Simulation summary

We ran r2SCAN+rVV10 on charge-compensated La-doped tetragonal HfO2 (P42/nmc) with La on 12.5% of cation sites and vacancies on 3.12% of O sites (coherent with the (001) plane of the polar phase at +2% biaxial strain, in its own most stable orientation, one SQS supercell (Hf28La4O62)) (remark: the tetragonal cell is distorted, and is tetragonal only on average) and found that its mean Bader charge of La is 2.15 e, its mean Bader charge of Hf is 2.72 e and its mean Bader charge of O is -1.37 e.